First-principles data

[PET-OMat-S (machine-learned potential)] SnGe4Si7 (No. 8), -3% biaxial strain in the (010) plane: energy relative to the unstrained cell = 20.87 meV/atom, mean in-plane stress, positive in tension = -4.980 GPa
[MACE-MPA-0 (machine-learned potential)] Y5C (No. 166), -1.2% uniaxial strain along [1-100]: energy relative to the unstrained cell = 1.065 meV/atom, uniaxial stress, positive in tension = -1.025 GPa
[MACE-MPA-0 (machine-learned potential)] CuGaTi2O6 (No. 146), -3.6% biaxial strain in the (10-10) plane: energy relative to the unstrained cell = 22.61 meV/atom, mean in-plane stress, positive in tension = -9.634 GPa
[PET-OMat-S (machine-learned potential)] cobalt metastannate (No. 148), -3% uniaxial strain along [0001]: energy relative to the unstrained cell = 4.877 meV/atom, uniaxial stress, positive in tension = -4.633 GPa